β-Si3N4(0001) with 6.0 OH and 6.0 NH per nm², reaction [C4H12NSi]* + Ru(tmm)(CO)3 → [C4H12NSi]Ru(tmm)(CO)2* + CO (Ru(tmm)(CO)3 = tricarbonyl(trimethylenemethane)ruthenium) at a full inhibitor layer of bis(dimethylamino)dimethylsilane (bound by SiMe2(NMe2)2 + H* → SiC4H12N* + C2H7N; 2.0 per nm²), less one molecule per cell,, 1.50 nm² cell by optB88-vdW//r2SCAN+rVV10 (remark: not checked against measurements; an unconfirmed saddle; the slab has a lower form) => E_TS relative to the separated reactants 1.48 eV, transition-state energy relative to the adsorbed state 2.40 eV
clean molybdenum (110) surface, reaction Hf(NMe2)4 → Hf(NMe2)3* + NMe2* (Hf(NMe2)4 = tetrakis(dimethylamido)hafnium) at a full inhibitor layer of aniline (bound by aniline → C6H6N* + ½ H2; 2.6 per nm²), simulation cell cross-section 1.54 nm² by rev-vdW-DF2//r2SCAN+rVV10 (remark: not checked against measurements; from a constrained structure, not a true saddle) => E_TS relative to the separated reactants 2.55 eV, transition-state energy relative to the adsorbed state 3.31 eV, transition-state energy difference between the inhibited and uninhibited surfaces (inhibited − uninhibited, each at its best site) 5.30 eV